{"formula": "Ag2Zn8Ga(100)", "sg": "C2/m, monoclinic", "case": "d_slab = 6.7 Å", "xc": "DFT-PBEsol", "surface energy σ [J/m^2]": 1.06}
{"formula": "Zr6GeBi2", "sg": "P-62m", "case": "(10-10) surface, 6.6 Å film", "xc": "DFT-HSE06", "remark": "doubtful: it includes the strain energy of another functional's geometry", "surface energy σ [J/m^2]": 1.40}